{"formula": "YMgInS₄", "sg": "No. 74", "case": "In_Mg", "xc": "hybrid DFT (HSE06)", "remark": "further charges may be stable", "(+/0) thermodynamic transition level above the valence band edge [eV]": 1.70, "(+/0) thermodynamic transition level below the conduction band edge [eV]": 0.02}
{"formula": "wurtzite ZnO", "case": "nearest-neighbor Hᵢ–Hᵢ pair", "xc": "PBE0", "(2+/0) thermodynamic transition level above the valence band edge [eV]": 2.73}
{"formula": "tetragonal rutile SnO₂", "case": "nearest-neighbor N_O–N_O pair", "xc": "hybrid DFT (HSE06)", "(3+/2+) thermodynamic transition level above the valence band edge [eV]": 1.60, "(3+/2+) thermodynamic transition level below the conduction band edge [eV]": 1.24, "(2+/0) thermodynamic transition level above the valence band edge [eV]": 1.96, "(2+/0) thermodynamic transition level below the conduction band edge [eV]": 0.88, "(0/-) thermodynamic transition level above the valence band edge [eV]": 2.40, "(0/-) thermodynamic transition level below the conduction band edge [eV]": 0.44}
{"formula": "stibnite (Sb₂S₃)", "case": "Te_Sb, Wyckoff position 4c at (0.03, 0.25, 0.17)", "xc": "hybrid DFT (HSE06)", "(+/-) thermodynamic transition level above the valence band edge [eV]": 1.08, "(+/-) thermodynamic transition level below the conduction band edge [eV]": 0.76}
{"formula": "calcite-type ScBO₃", "sg": "No. 167", "case": "Be_B", "xc": "hybrid DFT (HSE06)", "remark": "further charges may be stable", "(+/0) thermodynamic transition level above the valence band edge [eV]": 0.29, "(+/0) thermodynamic transition level below the conduction band edge [eV]": 6.00, "(0/-) thermodynamic transition level above the valence band edge [eV]": 1.00, "(0/-) thermodynamic transition level below the conduction band edge [eV]": 5.30}
{"formula": "m-HfO₂", "case": "nearest-neighbor N_O–Cuᵢ pair", "xc": "hybrid DFT (HSE06)", "remark": "the host may rearrange around N_O–Cu_i(+6); N_O–Cu_i(+6) may not be converged; N_O–Cu_i(+5) may not be converged", "(6+/5+) thermodynamic transition level above the valence band edge [eV]": 0.79, "(6+/5+) thermodynamic transition level below the conduction band edge [eV]": 4.90}
{"formula": "rhombohedral BaTiO₃", "sg": "No. 160", "case": "Cuᵢ", "xc": "DD-RSH-CAM", "remark": "further charges may be stable", "(3+/2+) thermodynamic transition level above the valence band edge [eV]": 0.87, "(3+/2+) thermodynamic transition level below the conduction band edge [eV]": 4.35, "(2+/+) thermodynamic transition level above the valence band edge [eV]": 3.90, "(2+/+) thermodynamic transition level below the conduction band edge [eV]": 1.32}
{"formula": "CuZn2AlS4", "sg": "I-42m", "case": "Cu vacancy", "xc": "r2SCAN with HSE06 band edges", "(0/-) thermodynamic transition level above the valence band edge [eV]": 0.18, "(0/-) thermodynamic transition level below the conduction band edge [eV]": 2.90}
{"formula": "Al₂Sn(BO₃)₂F₂", "sg": "No. 141", "case": "Cl_O, on the 32i (0.1, 0.13, 0.72) site", "xc": "r2SCAN with HSE06 band edges", "(+/0) thermodynamic transition level above the valence band edge [eV]": 3.65, "(+/0) thermodynamic transition level below the conduction band edge [eV]": 1.68, "(0/-) thermodynamic transition level above the valence band edge [eV]": 3.69, "(0/-) thermodynamic transition level below the conduction band edge [eV]": 1.64}
{"formula": "In₃AlSb₄", "sg": "No. 215", "case": "O_Sb", "xc": "r2SCAN+rVV10 with HSE06 band edges", "(+/-) thermodynamic transition level above the valence band edge [eV]": 0.25, "(+/-) thermodynamic transition level below the conduction band edge [eV]": 0.58}
{"formula": "LiAlSi₂O₆", "sg": "No. 15", "case": "Si_Al", "xc": "r2SCAN with HSE06 band edges", "(+/-) thermodynamic transition level above the valence band edge [eV]": 6.17, "(+/-) thermodynamic transition level below the conduction band edge [eV]": 1.37}
{"formula": "chalcopyrite AgGaTe₂", "case": "Te_Ga", "xc": "r2SCAN+rVV10 with HSE06 band edges", "(+/0) thermodynamic transition level above the valence band edge [eV]": 0.43, "(+/0) thermodynamic transition level below the conduction band edge [eV]": 0.81, "(0/-) thermodynamic transition level above the valence band edge [eV]": 0.66, "(0/-) thermodynamic transition level below the conduction band edge [eV]": 0.59}
{"formula": "2H-MoS₂", "sg": "No. 194", "case": "nearest-neighbor N_S–W_Mo pair", "xc": "DFT (r2SCAN)", "(0/-) thermodynamic transition level above the valence band edge [eV]": 0.13}
{"formula": "sapphire (Al₂O₃)", "case": "nearest-neighbor Ge_Al–La_Al pair", "xc": "DFT (r2SCAN)", "remark": "some electrons of Ge_Al–La_Al(-3) may be the host's own", "(-/3-) thermodynamic transition level above the valence band edge [eV]": 6.69}
{"formula": "CdZn₃Se₄", "sg": "No. 115", "case": "Li_Cd", "xc": "hybrid DFT (HSE06)", "(0/-) thermodynamic transition level above the valence band edge [eV]": 0.10, "(0/-) thermodynamic transition level below the conduction band edge [eV]": 2.01}
{"formula": "zincospiroffite (Zn₂Te₃O₈)", "case": "C_O, on the 8f position with (x, y, z) = (0.24, 0.52, 0.46)", "xc": "hybrid DFT (HSE06)", "remark": "further charges may be stable", "(4+/2+) thermodynamic transition level above the valence band edge [eV]": 1.81, "(4+/2+) thermodynamic transition level below the conduction band edge [eV]": 2.94, "(2+/0) thermodynamic transition level above the valence band edge [eV]": 2.65, "(2+/0) thermodynamic transition level below the conduction band edge [eV]": 2.10, "(0/2-) thermodynamic transition level above the valence band edge [eV]": 2.65, "(0/2-) thermodynamic transition level below the conduction band edge [eV]": 2.10}